Simulation summary

* Nb3Pd (Pm-3n): HSE06 formation enthalpy -0.21 eV atom⁻¹
* HfRuGa5 (P4/mmm): vdW-DF3-opt1 formation enthalpy -0.36 eV atom⁻¹
* Cs2PbBr4 (C2/m): PBEsol formation enthalpy -1.56 eV atom⁻¹
* Ag4Zn2Al (Cmmm): OFR2 (remark: doubtful: it includes the strain energy of another functional's geometry) formation enthalpy 0.00 eV atom⁻¹
* Cs3WO3F3 (R3): r2SCAN formation enthalpy -2.75 eV atom⁻¹
* Pd2Si (P-62m): HSE06 (remark: doubtful: it includes the strain energy of another functional's geometry) formation enthalpy -0.87 eV atom⁻¹ [expt.: formation enthalpy -240 kJ/mol, or -0.828 eV/atom (298 K)]
* PtAu3 (C2/m): r2SCAN formation enthalpy 0.02 eV atom⁻¹
* MoGeSi (Fdd2): vdW-DF-C09 (remark: doubtful: it includes the strain energy of another functional's geometry) formation enthalpy -0.22 eV atom⁻¹
* LaAu2Si2 (I4/mmm): PET-MAD-S 1.6 (machine-learned potential) formation enthalpy -0.70 eV atom⁻¹
* α-LiMgP: RPA@r2SCAN formation enthalpy -0.93 eV atom⁻¹
* TaZrWMo (P4mm): LDA formation enthalpy -0.01 eV atom⁻¹
* TeSe2 (C2): r2SCAN+D3(BJ) formation enthalpy -0.01 eV atom⁻¹